First-principles data

HSE06 gives an O vacancy with added Se near the interface of amorphous SiO2 on amorphous InGaZnO4 (0.8 Å into the amorphous InGaZnO4 from interface 1) (remark: one site in one model; a lower structure may be missing; includes a wider rearrangement of the stack; not checked against measurements) a passivation reaction energy (negative if exothermic) exchanging atoms with trigonal Se (Fermi level at mid-gap of amorphous InGaZnO4) of 0.63 eV and a ΔE for passivation by H2Se with H2 released, negative if exothermic, EF at mid-gap of a-InGaZnO4 of 0.62 eV.